DFT results

Formula	Symmetry	Theory	ΔE$_{f}$ [eV per atom]
Zr$_{2}$CuAu$_{3}$Al$_{2}$	#156	DFT (r2SCAN)	-0.6
Ti3Nb3Si4	Amm2	DFT (r2SCAN)	-0.8
VCr5Rh6	Immm	DFT (r2SCAN)	-0.2
MgIn$_{6}$Ga$_{8}$	#148	DFT (r2SCAN)	0.0